Computed values

Task: estimate the rev-vdW-DF2 result for C2H5 adsorbed on Rh(111) precovered with 3.0 PF3 per nm² (1.01 nm² cell) (remark: this method missed its lab check on clean surfaces).
Answer: formation energy (against CH4(g) and H2(g)) 0.87 eV and change in adsorption energy from the clean surface (positive if weaker) -0.08 eV